Relaxed structures from a DFT study of O on C's site at the 30° Shockley partial in C (Fd-3m)

They can include metastable forms and reference structures, such as a clean host or a free molecule. Learned potentials proposed many of the starting structures, and made any amorphous part.

The defect in the dipole's cell (C575O), relaxed in r2SCAN:
576
Lattice="13.4648 -12.3769 0.6472 12.7765 12.3769 -0.4994 0 0 10.0687" pbc="T T T"
C 7.862 5.919 -0.176
C 10.814 3.852 -0.055
C 16.617 4.382 -0.077
C 12.256 5.909 -0.053
C 16.606 5.913 -0.086
C 9.331 6.431 -0.11
C 18.048 6.432 -0.128
C 9.343 7.983 -0.091
C 9.403 1.783 -0.02
C 13.776 1.799 0.013
C 10.849 2.309 -0.015
C 15.211 2.32 -0.011
C 15.179 3.859 -0.044
C 12.267 4.367 -0.044
C 13.71 6.422 -0.05
C 13.718 7.962 -0.035
C 10.817 8.487 -0.043
C 15.168 8.471 -0.044
C 10.855 10.03 0.006
C 15.191 10.011 -0.009
C 12.328 10.545 0.03
C 8.115 -0.291 0.138
C 12.399 -0.262 0.09
C 9.508 0.239 0.082
C 13.832 0.256 0.068
C 11.022 -2.323 0.171
C 8.14 -1.852 0.211
C 18.385 -4.359 0.309
C 6.732 -3.94 0.315
C 6.732 -2.454 0.306
C 5.276 -4.428 0.375
C 19.858 -3.828 0.379
C 19.856 -2.252 0.361
C 3.849 -1.859 0.468
C 21.376 -1.771 0.604
C 3.883 -0.281 0.559
C 2.502 0.252 0.621
C 2.628 1.817 0.738
C 25.876 -0.265 0.757
C 24.457 0.264 0.794
C 4.13 2.318 0.802
C 21.502 -0.219 0.867
C 4.163 3.864 0.862
C 21.663 2.386 0.988
C 21.675 3.909 1.003
C 5.647 4.359 0.977
C 7.127 6.446 1.044
C 20.227 1.903 1.112
C 8.609 3.843 1.14
C 18.782 4.411 1.108
C 18.775 5.931 1.106
C 6.024 -0.435 1.203
C 7.183 1.745 1.157
C 15.948 1.81 1.248
C 8.639 2.295 1.19
C 17.374 2.339 1.201
C 13.003 3.853 1.225
C 17.348 3.877 1.169
C 10.072 4.365 1.18
C 14.448 4.37 1.215
C 10.064 5.913 1.169
C 14.436 5.908 1.205
C 11.527 6.425 1.199
C 15.882 6.422 1.185
C 11.538 7.969 1.217
C 15.887 7.955 1.195
C 13 8.48 1.234
C 14.579 -0.258 1.335
C 18.892 -0.208 1.313
C 11.659 0.249 1.339
C 16.01 0.266 1.306
C 11.594 1.793 1.27
C 13.037 2.312 1.26
C 13.034 10.023 1.275
C 14.491 10.537 1.278
C 11.746 -10.546 1.376
C 13.205 -10.033 1.375
C 13.239 -8.492 1.414
C 14.703 -7.974 1.442
C 13.237 -3.862 1.449
C 13.203 -2.321 1.414
C 10.289 -1.82 1.427
C 14.646 -1.801 1.403
C 10.229 -0.274 1.367
C 7.346 0.203 1.354
C 10.343 -7.963 1.462
C 10.345 -6.431 1.476
C 14.716 -6.43 1.468
C 11.799 -5.918 1.452
C 16.184 -5.918 1.497
C 11.79 -4.38 1.459
C 16.173 -4.37 1.488
C 8.884 -3.883 1.501
C 17.636 -3.847 1.527
C 8.86 -2.346 1.47
C 17.603 -2.3 1.479
C 19.058 -1.75 1.51
C 20.212 0.431 1.461
C 19.127 -6.45 1.618
C 7.446 -5.937 1.559
C 7.447 -4.417 1.559
C 6.007 -1.908 1.552
C 20.6 -4.363 1.687
C 4.554 -3.916 1.658
C 4.57 -2.392 1.673
C 22.081 -3.869 1.8
C 4.735 0.214 1.794
C 22.112 -2.323 1.858
C 23.612 -1.821 1.919
C 1.782 -0.272 1.86
C 0.363 0.255 1.893
C 23.735 -0.258 2.035
C 22.353 0.274 2.1
C 4.864 1.766 2.058
C 22.384 1.85 2.19
C 6.386 2.248 2.304
C 6.387 3.824 2.287
C 20.949 4.42 2.287
C 7.861 5.92 2.341
C 19.5 2.448 2.36
C 19.496 3.935 2.351
C 7.861 4.355 2.358
C 16.621 4.381 2.44
C 16.609 5.913 2.431
C 9.33 6.431 2.408
C 18.053 6.431 2.389
C 9.342 7.985 2.427
C 18.122 0.287 2.531
C 9.395 1.78 2.499
C 13.779 1.798 2.53
C 18.094 1.848 2.458
C 10.846 2.306 2.504
C 15.214 2.319 2.505
C 10.812 3.85 2.462
C 15.181 3.859 2.473
C 12.267 4.366 2.474
C 12.256 5.909 2.464
C 13.71 6.422 2.468
C 13.72 7.963 2.482
C 10.816 8.488 2.477
C 15.173 8.474 2.473
C 10.852 10.032 2.526
C 15.204 10.015 2.507
C 13.913 -10.559 2.618
C 12.407 -0.265 2.606
C 16.73 -0.243 2.59
C 9.47 0.238 2.611
C 13.839 0.254 2.584
C 12.324 10.545 2.551
C 11.043 -10.022 2.662
C 15.386 -10.035 2.65
C 11.061 -8.486 2.694
C 15.424 -8.49 2.703
C 12.517 -7.983 2.673
C 12.523 -6.442 2.684
C 9.608 -5.924 2.744
C 13.985 -5.915 2.725
C 9.614 -4.393 2.747
C 13.975 -4.378 2.716
C 11.061 -3.885 2.724
C 15.431 -3.857 2.725
C 11.03 -2.336 2.69
C 15.392 -2.316 2.686
C 8.119 -1.836 2.732
C 12.464 -1.812 2.663
C 16.839 -1.788 2.69
C 8.025 -0.302 2.665
C 16.904 -7.987 2.753
C 8.17 -6.44 2.79
C 16.932 -6.434 2.768
C 18.396 -5.923 2.837
C 18.39 -4.359 2.824
C 6.714 -3.899 2.835
C 6.7 -2.354 2.827
C 5.274 -4.42 2.893
C 19.863 -3.831 2.894
C 19.864 -2.263 2.875
C 3.884 -1.858 2.982
C 21.397 -1.781 3.109
C 3.988 -0.301 3.064
C 2.549 0.247 3.121
C 20.268 0.427 3.172
C 25.866 -0.265 3.286
C 21.58 -0.227 3.318
C 24.444 0.263 3.322
C 2.639 1.812 3.25
C 4.135 2.31 3.315
C 4.167 3.862 3.377
C 20.251 1.898 3.536
C 21.669 2.39 3.486
C 21.673 3.907 3.513
C 5.648 4.358 3.493
C 18.784 4.412 3.636
C 18.778 5.931 3.631
C 7.126 6.447 3.563
C 7.161 1.738 3.683
C 8.632 2.288 3.708
C 17.374 2.34 3.724
C 8.605 3.84 3.658
C 13.003 3.853 3.742
C 17.348 3.877 3.692
C 10.07 4.363 3.697
C 14.448 4.369 3.731
C 10.063 5.912 3.686
C 14.436 5.907 3.722
C 11.527 6.424 3.716
C 15.882 6.421 3.702
C 11.538 7.968 3.734
C 15.885 7.953 3.713
C 18.969 -0.206 3.762
C 11.663 0.248 3.846
C 16.004 0.265 3.833
C 11.596 1.793 3.784
C 15.947 1.81 3.771
C 13.037 2.312 3.776
C 13.001 8.48 3.75
C 13.036 10.023 3.79
C 14.494 10.538 3.791
C 11.74 -10.551 3.895
C 13.205 -10.043 3.887
C 13.238 -8.513 3.914
C 11.758 -5.98 3.909
C 13.202 -2.329 3.934
C 10.292 -1.822 3.937
C 14.646 -1.802 3.923
C 10.236 -0.274 3.873
C 14.576 -0.259 3.86
C 7.271 0.201 3.938
C 10.331 -7.973 3.971
C 14.702 -7.97 3.963
C 10.324 -6.442 3.978
C 14.745 -6.418 3.986
C 16.211 -5.916 3.999
C 11.803 -4.416 3.997
C 16.184 -4.361 4.003
C 8.887 -3.886 4.012
C 13.245 -3.878 3.972
C 17.645 -3.841 4.042
C 8.863 -2.348 3.98
C 17.613 -2.29 3.994
C 19.082 -1.741 4.017
C 19.127 -6.451 4.136
C 7.452 -5.937 4.07
C 7.449 -4.418 4.066
C 20.599 -4.362 4.206
C 4.551 -3.919 4.18
C 4.56 -2.399 4.208
C 5.982 -1.906 4.162
C 22.078 -3.866 4.32
C 22.107 -2.315 4.381
C 23.6 -1.816 4.443
C 1.792 -0.271 4.367
C 4.657 0.22 4.377
C 0.372 0.259 4.402
C 5.969 -0.433 4.526
C 23.688 -0.252 4.571
C 22.246 0.292 4.631
C 4.843 1.776 4.587
C 22.345 1.846 4.711
C 6.379 2.259 4.825
C 6.384 3.828 4.805
C 20.957 4.415 4.806
C 19.535 2.35 4.874
C 19.518 3.894 4.866
C 7.86 4.356 4.875
C 7.861 5.919 4.859
C 16.608 5.913 4.948
C 9.33 6.431 4.925
C 18.051 6.432 4.906
C 9.343 7.984 4.943
O 12.401 -6.62 5.001
C 18.216 0.299 5.038
C 9.403 1.782 5.013
C 13.776 1.798 5.047
C 18.119 1.832 4.971
C 10.849 2.309 5.019
C 15.211 2.319 5.023
C 10.814 3.851 4.979
C 15.18 3.859 4.99
C 12.267 4.367 4.99
C 16.618 4.382 4.958
C 12.256 5.909 4.981
C 13.71 6.421 4.985
C 13.718 7.962 4.999
C 10.817 8.488 4.992
C 15.168 8.471 4.99
C 10.855 10.031 5.041
C 15.191 10.011 5.026
C 13.914 -10.549 5.134
C 12.475 -8.03 5.137
C 12.4 -0.266 5.123
C 16.774 -0.24 5.094
C 9.509 0.236 5.114
C 13.832 0.254 5.102
C 12.328 10.547 5.065
C 11.019 -10.035 5.182
C 15.387 -10.034 5.165
C 11.038 -8.506 5.208
C 15.425 -8.488 5.216
C 14.251 -5.816 5.25
C 14.003 -4.363 5.239
C 11.058 -3.882 5.243
C 15.452 -3.828 5.245
C 11.027 -2.334 5.202
C 15.408 -2.299 5.203
C 8.142 -1.855 5.244
C 12.461 -1.811 5.179
C 16.854 -1.777 5.205
C 8.116 -0.293 5.17
C 16.905 -7.987 5.27
C 8.179 -6.437 5.313
C 16.928 -6.435 5.292
C 9.627 -5.919 5.273
C 9.614 -4.39 5.265
C 18.388 -4.358 5.344
C 6.734 -3.942 5.348
C 6.733 -2.455 5.339
C 18.393 -5.923 5.359
C 5.277 -4.429 5.409
C 19.859 -3.827 5.413
C 19.857 -2.251 5.396
C 3.849 -1.859 5.502
C 21.376 -1.771 5.639
C 3.883 -0.28 5.594
C 2.502 0.253 5.655
C 25.875 -0.261 5.793
C 24.456 0.267 5.829
C 2.626 1.819 5.772
C 4.129 2.319 5.837
C 21.502 -0.219 5.903
C 4.163 3.865 5.897
C 21.664 2.389 6.025
C 21.679 3.914 6.04
C 5.647 4.36 6.012
C 20.228 1.905 6.148
C 18.784 4.412 6.144
C 18.778 5.931 6.141
C 7.127 6.446 6.08
C 6.024 -0.436 6.236
C 7.183 1.745 6.19
C 8.639 2.294 6.223
C 17.376 2.341 6.235
C 8.609 3.843 6.174
C 17.349 3.877 6.204
C 10.071 4.365 6.214
C 14.448 4.37 6.249
C 10.064 5.913 6.203
C 14.436 5.908 6.239
C 11.527 6.425 6.234
C 15.883 6.422 6.219
C 15.887 7.955 6.228
C 18.894 -0.206 6.348
C 16.012 0.268 6.341
C 11.594 1.793 6.303
C 15.949 1.811 6.283
C 13.037 2.312 6.294
C 13.003 3.853 6.259
C 11.538 7.97 6.251
C 13 8.481 6.268
C 13.034 10.024 6.31
C 14.49 10.54 6.312
C 11.742 -10.54 6.411
C 13.197 -10.013 6.402
C 13.225 -8.446 6.434
C 13.204 -2.32 6.449
C 14.649 -1.797 6.438
C 10.228 -0.273 6.398
C 14.58 -0.255 6.37
C 7.346 0.203 6.388
C 11.659 0.249 6.371
C 10.349 -7.955 6.502
C 14.699 -7.956 6.466
C 10.337 -6.415 6.541
C 14.744 -6.411 6.504
C 11.781 -4.363 6.518
C 16.186 -4.362 6.529
C 8.883 -3.882 6.536
C 13.241 -3.862 6.486
C 8.86 -2.345 6.503
C 17.607 -2.295 6.515
C 10.288 -1.817 6.459
C 19.061 -1.747 6.545
C 20.214 0.433 6.496
C 7.45 -5.936 6.597
C 16.213 -5.914 6.551
C 7.447 -4.416 6.593
C 17.643 -3.843 6.565
C 6.007 -1.908 6.586
C 19.126 -6.45 6.656
C 11.675 -5.814 6.723
C 20.6 -4.363 6.722
C 4.554 -3.916 6.692
C 4.57 -2.392 6.706
C 22.081 -3.868 6.835
C 4.736 0.214 6.827
C 22.112 -2.322 6.893
C 1.78 -0.267 6.895
C 0.36 0.265 6.927
C 23.612 -1.819 6.954
C 23.736 -0.254 7.071
C 22.355 0.278 7.135
C 4.864 1.766 7.092
C 22.387 1.856 7.227
C 6.386 2.248 7.338
C 6.387 3.824 7.321
C 20.953 4.425 7.326
C 19.501 2.45 7.396
C 19.498 3.936 7.388
C 7.861 4.355 7.392
C 7.861 5.92 7.377
C 9.33 6.431 7.443
C 18.052 6.432 7.424
C 9.394 1.781 7.533
C 18.095 1.849 7.494
C 10.846 2.307 7.538
C 15.214 2.32 7.54
C 10.812 3.85 7.496
C 15.181 3.86 7.507
C 12.267 4.367 7.508
C 16.621 4.381 7.474
C 12.256 5.909 7.498
C 16.609 5.914 7.465
C 13.711 6.422 7.501
C 9.342 7.985 7.462
C 13.72 7.964 7.516
C 10.816 8.489 7.511
C 15.173 8.474 7.506
C 15.203 10.017 7.541
C 12.407 -0.26 7.639
C 16.731 -0.241 7.625
C 9.469 0.239 7.645
C 13.84 0.258 7.618
C 18.123 0.288 7.566
C 13.779 1.8 7.564
C 10.852 10.033 7.56
C 12.324 10.548 7.584
C 13.907 -10.538 7.653
C 11.045 -10.012 7.7
C 15.382 -10.028 7.682
C 11.066 -8.471 7.736
C 15.419 -8.484 7.732
C 12.511 -7.949 7.718
C 11.021 -2.311 7.728
C 15.394 -2.312 7.721
C 12.462 -1.802 7.696
C 16.84 -1.786 7.726
C 8.024 -0.301 7.698
C 16.902 -7.985 7.788
C 8.165 -6.435 7.84
C 12.519 -6.409 7.769
C 16.931 -6.432 7.817
C 9.596 -5.917 7.805
C 13.985 -5.904 7.753
C 9.608 -4.38 7.787
C 13.975 -4.369 7.751
C 15.432 -3.853 7.762
C 11.048 -3.836 7.769
C 8.117 -1.835 7.766
C 18.396 -5.923 7.882
C 5.274 -4.419 7.927
C 18.39 -4.358 7.863
C 6.713 -3.898 7.87
C 19.863 -3.831 7.93
C 6.699 -2.353 7.86
C 19.865 -2.262 7.91
C 3.884 -1.858 8.016
C 21.398 -1.779 8.144
C 3.987 -0.3 8.098
C 2.548 0.249 8.154
C 20.27 0.429 8.208
C 25.866 -0.26 8.32
C 2.637 1.814 8.283
C 4.134 2.311 8.349
C 21.582 -0.224 8.353
C 24.446 0.269 8.358
C 4.165 3.862 8.411
C 21.674 2.396 8.522
C 5.648 4.358 8.528
C 20.254 1.901 8.571
C 21.682 3.915 8.552
C 7.127 6.447 8.599
C 7.161 1.738 8.717
C 8.632 2.289 8.743
C 8.605 3.84 8.692
C 17.348 3.878 8.727
C 10.07 4.363 8.731
C 18.783 4.412 8.671
C 10.064 5.912 8.72
C 18.774 5.932 8.668
C 15.881 6.421 8.736
C 15.885 7.953 8.747
C 18.97 -0.206 8.798
C 11.596 1.795 8.819
C 15.947 1.811 8.806
C 13.037 2.313 8.81
C 17.373 2.34 8.758
C 13.003 3.854 8.776
C 14.448 4.37 8.765
C 14.436 5.908 8.756
C 11.527 6.424 8.75
C 11.539 7.969 8.768
C 13.001 8.48 8.784
C 13.036 10.023 8.824
C 14.494 10.538 8.825
C 11.743 -10.54 8.933
C 13.201 -10.021 8.93
C 10.233 -0.267 8.91
C 14.576 -0.256 8.895
C 11.662 0.252 8.881
C 16.004 0.266 8.868
C 13.235 -8.478 8.967
C 10.347 -7.956 9.018
C 14.7 -7.968 8.992
C 10.346 -6.425 9.04
C 14.715 -6.424 9.016
C 11.801 -5.909 9.042
C 11.788 -4.367 9.019
C 16.175 -4.366 9.041
C 8.881 -3.879 9.049
C 13.237 -3.856 9.002
C 8.86 -2.342 9.017
C 13.202 -2.316 8.967
C 17.611 -2.293 9.029
C 10.286 -1.807 8.975
C 14.645 -1.799 8.957
C 7.27 0.202 8.973
C 7.443 -5.936 9.109
C 16.184 -5.915 9.051
C 7.444 -4.415 9.102
C 17.641 -3.844 9.079
C 19.081 -1.742 9.052
C 19.127 -6.45 9.173
C 20.599 -4.362 9.241
C 4.55 -3.919 9.214
C 4.56 -2.399 9.243
C 5.981 -1.905 9.197
C 22.078 -3.865 9.355
C 22.107 -2.314 9.415
C 1.792 -0.27 9.4
C 4.657 0.22 9.411
C 0.372 0.259 9.434
C 23.601 -1.815 9.477
C 5.969 -0.433 9.56
C 23.69 -0.251 9.605
C 4.843 1.775 9.621
C 22.25 0.296 9.665
C 22.352 1.853 9.746
C 6.384 3.827 9.839
C 20.955 4.415 9.84
C 6.379 2.259 9.859
C 19.534 2.349 9.908
C 19.517 3.894 9.9
C 7.86 4.356 9.909
C 18.117 1.83 10.006
C 16.77 -0.244 10.128
C 18.213 0.296 10.072
C 13.915 -10.55 10.169
C 11.032 -10.021 10.218
C 15.388 -10.035 10.199
C 12.516 -7.968 10.241
C 15.395 -2.313 10.236
C 12.46 -1.805 10.213
C 16.847 -1.786 10.24
C 11.061 -8.48 10.253
C 15.425 -8.491 10.25
C 16.901 -7.989 10.303
C 8.172 -6.437 10.347
C 12.526 -6.427 10.273
C 16.916 -6.435 10.325
C 9.619 -5.919 10.306
C 13.985 -5.913 10.273
C 9.612 -4.385 10.299
C 13.975 -4.372 10.267
C 11.054 -3.862 10.273
C 15.431 -3.856 10.277
C 18.389 -5.924 10.393
